Calculated properties

4H-SiC, Mg(Si)-Si(C) complex, 4H polytype, charge -1, C3v symmetry, local vibrational mode: the 2nd highest of 4, mostly of atoms other than the defect's Mg, 2-fold degenerate, in a phonon gap / RPBE at r²SCAN's lattice (remark: its lab check passed, but had no case like this) / ω_harm: 698 cm-1
interstitial H in amorphous In2O3 (in cells of 150 atoms), averaged over sites / HSE06 (relaxed in HSE06) (remark: a learned potential made the glass; not checked against measurements; the RPA puts such levels lower in energy; some of its traps are shallow in r2SCAN, and may ionise in a larger cell) / transition level (+/−) below Ec: -1.29 eV / (+1/-1) charge transition level below the conduction band minimum, after any downhill hop in each charge state: -1.32 eV
gaseous iPr, name: isopropyl radical / G0W0@ωB97X-D3(BJ)//ωB97X-D3(BJ) (remark: not checked against measurements) / binding energy of the occupied level numbered 7 from the HOMO, degenerate sets counted once: 14.6 eV / binding energy of the occupied level numbered 8 from the HOMO, degenerate sets counted once: 15.2 eV / binding energy of the occupied level numbered 9 from the HOMO, degenerate sets counted once: 15.8 eV / binding energy of the occupied level numbered 10 from the HOMO, degenerate sets counted once: 18.7 eV / binding energy of the occupied level numbered 11 from the HOMO, degenerate sets counted once: 19.3 eV / binding energy of the occupied level numbered 12 from the HOMO, degenerate sets counted once: 22.7 eV
β-Ga2O3, Mo(Ga), charge +1, spin 1, on the Ga site with 6 O at a mean 2.00 Å, about C1 symmetry, nucleus: Mo with 6 O at 1.94 to 2.11 Å, part of the defect and with the most spin / HSE06 (remark: transition-metal guests' couplings missed their lab check; the orbital term is left out, and may be large) / isotropic ⁹⁵Mo hyperfine coupling a: 83.9 MHz / anisotropic ⁹⁵Mo hyperfine constant b (A∥ = a + 2b): -16.6 MHz
wet chemical oxidation of the Si-Sn bond in SiGeSn (cluster model SiF3-SnH3) by aqueous H2O2, 3 additional explicit water molecules, 1 M etchant, stepwise oxidation / ωB97M-V/SMD//B3LYP-D4 (remark: this method missed its lab check) / Gibbs free energy of the first intermediate (adduct) relative to the separated reactants at 25 °C: 29.0 kJ/mol / G_rel(TS2) at 25 °C (Si–O bond making, isolated reactants = 0): 58.2 kJ/mol / relative free energy at 25 °C of the adduct formed as the second intermediate, with the sum of the isolated reactants set to zero: 53.6 kJ/mol / TS3 ΔG relative to infinitely separated reactants, Sn-O bond formation, Si-Sn bond cleavage, O-O bond cleavage and H transfer, 25 °C: 65.4 kJ/mol
Ru(0001), with a quarter layer of O in hcp hollows (2×2), band of the skeletal bend at N bonded to two C and two Ru (the higher in wavenumber of 2 such; one mode per cell) at the reacting site after the step SiMe3(NMe2) → SiMe3* + NMe2*, 1.0 nm² per periodic cell / r²SCAN+rVV10 (remark: not checked against measurements; the product may have lower forms) / surface-normal component of the infrared intensity per cell: 0.0 km/mol
amorphous InGaO_x (In/Ga = 2/1), In atom (bonded to 6 O; to 5 O without the defect; 3.71 Å from the defect) at an O vacancy holding two H (charge 0; as two H on metals; the missing O was bonded to 2 In and 1 Ga; nearest metals Ga at 1.9 Å, In at 2.0 Å, In at 2.1 Å, In at 3.4 Å and In at 3.8 Å) / r²SCAN (remark: such values missed their lab check, which had only other elements; a learned potential made the glass; the structure isn't a minimum in HSE06; includes a lasting rearrangement of the glass) / ¹¹⁵In NMR quadrupolar coupling parameter C_Q: 373 MHz / asymmetry parameter η of the electric field gradient tensor: 0.21
the reaction SiCH3* → CH3* + Si* on Ni-terminated δ-Ni2Si(100) (axes b < a < c) precovered with 13.4 Si per nm², 1.05 nm² cell / harmonic transition-state theory on optB88-vdW//rev-vdW-DF2 (remark: the same calculation in rev-vdW-DF2 missed its lab check on clean surfaces' barriers; the surface itself rearranges) / log10 k_fwd (s⁻¹) at 200 °C: -5.4 / log10 k_fwd (s⁻¹) at 300 °C: -2.3 / log10 k_fwd (s⁻¹) at 400 °C: 0.0 / log10 of the reverse reaction rate per site in s⁻¹ at unit coverages and 300 °C: -5.8
Si(111):Cl (1 Cl on each outermost Si), recoil ejection of Si from the surface, kick along the outward normal to Si, 4 Si-Si bonds to the surface, 2.83 Å below the highest atom, 1.15 nm² cell at 0 K, one trajectory at 14.1 eV recoil / r²SCAN molecular dynamics / rise in potential energy 5.56 fs into the simulation: 1.25 eV / rise in potential energy 11.5 fs into the simulation: 3.02 eV / rise in potential energy 16.82 fs into the simulation: 4.48 eV / rise in potential energy 23.93 fs into the simulation: 6.59 eV / rise in potential energy 32.14 fs into the simulation: 7.53 eV / rise in potential energy 39.62 fs into the simulation: 7.73 eV
monoclinic ZrO2, Tc(Zr), net magnetization 1 μB (q = +2), 2 μB (q = +1) / HSE06 (remark: such barriers missed their lab check, and real ones can be far lower) / Eb (Marcus), electron capture, q = +2: 2.44 eV
Al on the Ta site at the (11-22) twin boundary in WC-type TaN, most stable solute configuration, Γ = 1/0.84 atoms/nm² / r²SCAN / shortest Al–N interatomic distance involving the solute: 1.95 Å / shortest Al–Ta interatomic distance involving the solute: 2.64 Å / μ_Hirshfeld(Al solute): 0.02 Bohr magnetons / V_Vor(Al solute): 15.5 Å3
amorphous SiCN:H dielectric whose H atomic fraction is 21% (represented by Si46N32C26H28), reaction Si-N + HCl → Si-Cl + H-N of one molecule with one Si-N bond, averaged over 2 representative bonds / rev-vdW-DF2 on r²SCAN+rVV10 geometries (remark: barely checked against measurements; the glass is a bond-switching model; this glass's gap and easiest reactions may be those of defects; probably about 0.2 eV too low, to judge by coupled cluster on molecules; many such bonds gave no path; the molecule may have easier ways to react; at some sites the attacked bond doesn't fully break) / TS energy (relative to the isolated molecule and bare glass): 0.76 eV / activation energy Ea from the lowest-energy pre-reaction state at the bond: 0.51 eV